Computed values

According to r²SCAN, tetragonal CaTiO3 [No. 140] has a mean Bader charge on calcium atoms of 1.62 e, a mean Bader charge on titanium atoms of 2.34 e and a mean Bader charge on oxygen atoms of -1.32 e.

At the r²SCAN level, CeNbGe3 [P63/mmc] shows a net magnetization of 0.00 μB per atom.